First-principles data

Within r2SCAN, CsNH₂SO₃ (P2₁/c, no. 14) is found to have a Fröhlich α (electrons) of 4.24, a binding energy of the electron polaron of 122 meV, an electron effective mass including polaronic renormalisation of 1.4 m0, a hole Fröhlich coupling constant of 17.3 and a mean longitudinal optical phonon energy of 27 meV.

Ca₂BiSbO₆ (R3̄, no. 148) was studied in r2SCAN, where its Fröhlich α (electrons) equals 2.14, its binding energy of the electron polaron equals 134 meV, its electron effective mass including polaronic renormalisation equals 0.92 m0, its hole Fröhlich coupling constant equals 4.34, its hole polaron binding energy equals 280 meV and its mean longitudinal optical phonon energy equals 61 meV.

Within r2SCAN+rVV10 and r2SCAN, paraelectric SbSI is found to have a Fröhlich α (electrons) of 1.93, a binding energy of the electron polaron of 29 meV, an electron effective mass including polaronic renormalisation of 0.57 m0, a hole Fröhlich coupling constant of 2.65, a hole polaron binding energy of 41 meV and an effective mass of the hole polaron of 1.5 m0.

Within r2SCAN, BeZnGe₂As₄ (I4̄, no. 82) is found to have a Fröhlich α (electrons) of 0.077, a binding energy of the electron polaron of 2.6 meV, an electron effective mass including polaronic renormalisation of 0.22 m0, a hole Fröhlich coupling constant of 0.091, a hole polaron binding energy of 3.1 meV and a mean longitudinal optical phonon energy of 34 meV.

SiO₂ (C222, no. 21) was studied in r2SCAN, where its Fröhlich α (electrons) equals 2.04, its binding energy of the electron polaron equals 206 meV, its electron effective mass including polaronic renormalisation equals 0.93 m0 and its mean longitudinal optical phonon energy equals 98 meV.

Within r2SCAN, SrYF₅ (C2/c, no. 15) is found to have a Fröhlich α (electrons) of 7.02, a hole Fröhlich coupling constant of 12.0 and a mean longitudinal optical phonon energy of 39 meV.

Within r2SCAN, SrBON (P2₁/c, no. 14) is found to have a Fröhlich α (electrons) of 2.46, a binding energy of the electron polaron of 137 meV, an electron effective mass including polaronic renormalisation of 1.1 m0, a hole Fröhlich coupling constant of 8.48 and a mean longitudinal optical phonon energy of 53 meV.

Within r2SCAN, Li₃AuO₃ (P4₂/mnm, no. 136) is found to have a Fröhlich α (electrons) of 3.28, a binding energy of the electron polaron of 181 meV, an electron effective mass including polaronic renormalisation of 3.3 m0, a hole Fröhlich coupling constant of 3.81, a hole polaron binding energy of 212 meV and a mean longitudinal optical phonon energy of 52 meV.